crystal  case  functional  remark  stacking energy relative to AbbA BaC [meV per unit cell]  vertical separation between the closest atomic planes of neighboring layers [angstrom]  electrostatic potential step Δφ across the slab (vacuum above minus below) [mV]
monolayer ZrSSe on monolayer GaSe, S-Zr-Se from the bottom, in AbbA AcB stacking  stacking written from the bottom layer up, anion sites capitalized, lattice mismatch fully accommodated by strain  LDA  not checked against measurements  45.26  3.538  -280.0